Simulation summary

crystal  space group  theory  result
AgBiSBr<sub>2</sub>  Cmcm, #63  r2SCAN+rVV10  mean Bader basin volume (Ag) 20.0 Å³; mean Bader basin volume (Bi) 22.7 Å³; mean Bader basin volume (S) 25.8 Å³; mean Bader basin volume (Br) 30.3 Å³
Ho2Mn12P7  P-6  r2SCAN  mean Bader basin volume (Ho) 14.8 Å³; mean Bader basin volume (Mn) 11.4 Å³; mean Bader basin volume (P) 18.2 Å³
monoclinic In2Te3U  C2/m, #12  r2SCAN+rVV10  mean Bader basin volume (In) 28.6 Å³; mean Bader basin volume (U) 23.8 Å³; mean Bader basin volume (Te) 40.9 Å³
Ca<sub>2</sub>MgRh<sub>4</sub>P<sub>3</sub>  P-4m2, #115  r2SCAN  mean Bader basin volume (Ca) 12.5 Å³; mean Bader basin volume (Mg) 5.5 Å³; mean Bader basin volume (Rh) 19.9 Å³; mean Bader basin volume (P) 17.9 Å³
La4TeSeS2  P2/m  r2SCAN+rVV10  mean Bader basin volume (La) 23.5 Å³; mean Bader basin volume (Te) 40.1 Å³; mean Bader basin volume (Se) 33.9 Å³; mean Bader basin volume (S) 28.2 Å³
Li<sub>2</sub>AcReN<sub>4</sub>  Pmn2<sub>1</sub>, #31  r2SCAN  mean Bader basin volume (Li) 3.2 Å³; mean Bader basin volume (Ac) 22.9 Å³; mean Bader basin volume (Re) 12.7 Å³; mean Bader basin volume (N) 16.9 Å³
Au<sub>3</sub>Sn<sub>2</sub>Sb  C2/c, #15  r2SCAN  mean Bader basin volume (Au) 26.5 Å³; mean Bader basin volume (Sn) 23.3 Å³; mean Bader basin volume (Sb) 25.7 Å³
Ca<sub>3</sub>AuSb  P2<sub>1</sub>/m, #11  r2SCAN+rVV10  mean Bader basin volume (Ca) 16.6 Å³; mean Bader basin volume (Au) 37.4 Å³; mean Bader basin volume (Sb) 58.3 Å³
NaTl2AsO4  P21/m  r2SCAN  mean Bader basin volume (Na) 8.6 Å³; mean Bader basin volume (Tl) 28.9 Å³; mean Bader basin volume (As) 7.7 Å³; mean Bader basin volume (O) 16.2 Å³
Ni4PtSe8  C2/m  r2SCAN  mean Bader basin volume (Ni) 10.5 Å³; mean Bader basin volume (Pt) 18.2 Å³; mean Bader basin volume (Se) 22.8 Å³
C<sub>3</sub>H<sub>4</sub>KN<sub>3</sub>OS<sub>3</sub>  P-1, #2  r2SCAN+rVV10  mean Bader basin volume (K) 21.4 Å³; mean Bader basin volume (C) 7.1 Å³; mean Bader basin volume (O) 19.9 Å³; mean Bader basin volume (N) 13.5 Å³; mean Bader basin volume (H) 2.5 Å³; mean Bader basin volume (S) 30.0 Å³
Ba<sub>2</sub>AgAu<sub>3</sub>In<sub>4</sub>  P-4m2, #115  r2SCAN  mean Bader basin volume (Ba) 27.7 Å³; mean Bader basin volume (Ag) 24.6 Å³; mean Bader basin volume (Au) 30.1 Å³; mean Bader basin volume (In) 23.4 Å³